First-principles data

At the DFT-PBEsol level, Ca2 Mg1 Se3 (space group P-3m1) shows a volume per atom of 24 Å3/atom.

According to PET-OMAD-S (machine-learned potential), Zn6S3SeTe2 (space group P3m1) has a volume per atom of 23 Å3/atom.